Simulation summary

Compound  Theory  Remark  Static dielectric constant
a-Ge0.26As0.36Te0.38  DFT (r2SCAN)  a learned potential made the glass  17.9
a-SiAlOxNy (Si:Al = 73:27, O:N = 28:72)  DFT (r2SCAN)  a learned potential made the glass  8.64